Computed values

When Ar bound to the Al vacancy in AlRu (Pm3̄m, no. 221) (Ar coordinated by 7 Al and 7 Ru, one Ru displaced from its lattice site onto the Al sublattice) is calculated with r2SCAN, the Bader charge of Ar is -0.29 e and the Bader volume of Ar is 15.1 Å³. We ran r²SCAN+rVV10 on one Ar atom in amorphous SiBCN with 8% H (modelled as Si28B24N54C8H10) (at one cell's lowest site, centred 3.04 Å from the nearest atom of the undisturbed glass, closest contact Ar to H 3.03 Å, at rest) (remark: the glass is a bond-switching model) and found that its Bader charge of Ar is -0.02 e, its largest displacement of an atom of the glass is 0.01 Å and its strain energy of the glass is 0.00 eV. We ran r²SCAN+rVV10 on one Ar atom in SiO₂ in a low-density amorphous state (transition state at a single cell's bottleneck: centre to nearest atom of the empty glass 2.87 Å, ring composition 10 Si and 10 O, shortest guest–glass separation Ar···O 2.97 Å) (remark: the glass is a bond-switching model; the top is approximate, as no saddle converged) and found that its Bader charge of Ar is 0.00 e, its largest displacement of an atom of the glass is 0.10 Å and its strain energy of the glass is 0.02 eV. We ran r²SCAN+rVV10 on one Ar atom in ZrO₂ glass (solute at rest in its lowest-energy site in one amorphous cell, centred 2.31 Å from the nearest atom of the solute-free host, minimum solute–host separation r(Ar–O) = 2.50 Å) (remark: a learned potential made the glass; bonds of the glass change) and found that its Bader charge of Ar is -0.03 e, its largest displacement of an atom of the glass is 0.31 Å and its strain energy of the glass is 0.35 eV. When one Ar atom in hydrogen-free silicon oxycarbide glass with 9 atomic percent carbon (simulated as Si₄₂C₁₀O₆₄) (at the transition state in one cell's bottleneck window, ringed by 6 silicon, 1 carbon and 5 oxygen atoms, centered 1.79 Å from the nearest atom of the unperturbed matrix, closest approach 2.44 Å between argon and oxygen) is calculated with r²SCAN+rVV10 (remark: the glass is a bond-switching model), the Bader charge of Ar is -0.02 e, the largest displacement of an atom of the glass is 0.72 Å and the strain energy of the glass is 1.26 eV. We ran r²SCAN+rVV10 on one Ar atom in SiO₂ (amorphous, Si:OH = 6:1, model formula Si₃₆O₇₅H₆) (solute at rest in its lowest-energy site in one amorphous cell, centred 3.01 Å from the nearest atom of the solute-free host, minimum solute–host separation r(Ar–O) = 3.11 Å) (remark: the glass is a bond-switching model) and found that its Bader charge of Ar is 0.00 e, its largest displacement of an atom of the glass is 0.10 Å and its strain energy of the glass is 0.01 eV. We ran r²SCAN+rVV10 on one Ar atom in amorphous Si3N4 (at one cell's bottleneck, in a ring of 7 Si and 7 N atoms, centred 1.15 Å from the nearest atom of the undisturbed glass, closest contact Ar to N 2.51 Å, at the transition state) (remark: a learned potential made the glass; bonds of the glass change; a lower path may be missing) and found that its Bader charge of Ar is -0.06 e, its largest displacement of an atom of the glass is 2.07 Å, its strain energy of the glass is 4.57 eV and its strain energy that stays once the gas is removed is 3.67 eV. We ran r²SCAN+rVV10 on one Ar atom in amorphous sp² network of BN (saddle-point configuration in one cell's bottleneck window, ringed by 8 B and 8 N, centered 2.03 Å from the nearest glass atom before guest insertion, minimum Ar–B separation 2.45 Å) (remark: the glass is a bond-switching model) and found that its Bader charge of Ar is -0.02 e, its largest displacement of an atom of the glass is 0.43 Å and its strain energy of the glass is 0.79 eV.